Simulation summary

Crystal, Symmetry, System, Method, Result
Be12CON6, R-3, -, r2SCAN meta-GGA, enthalpy of formation -1.0 eV/atom
V2S, P4/nmm, -, r2SCAN meta-GGA, enthalpy of formation -0.7 eV/atom
Zn7MgGe4O16, P2, -, r2SCAN meta-GGA, net magnetic moment μ 0.0 μB per atom
RuSmGe, P4/nmm, pair: Ge Ru, "PET-OMat, in a cluster expansion on structures that the potential relaxed and DFT didn't", cluster-expansion antisite content at 1000 K based on a machine-learning force field 0.0 %; E_ord (MLIP-CE) 305 meV atom⁻¹
In3Sc7S12, C2/c, -, r2SCAN+rVV10, enthalpy of formation -1.8 eV/atom
Al2Pt3Ti2Ge2, P3m1, -, r2SCAN meta-GGA, net magnetic moment μ 0.0 μB per atom
Bi7Ag8TlCs16Br48, Fm-3m, -, HSEsol, volume per atom 35 Å3/atom
Ti2MgB6, P6/mmm, (0001) slab, "BEEF-vdW, on RPBE's structures", adsorption energy ΔE_ads of OH calculated with the BEEF-vdW functional -2.10 eV; adsorption energy ΔE_Cl calculated with the BEEF-vdW functional -2.62 eV; difference in adsorption energies (Cl minus OH) at the BEEF-vdW level -0.52 eV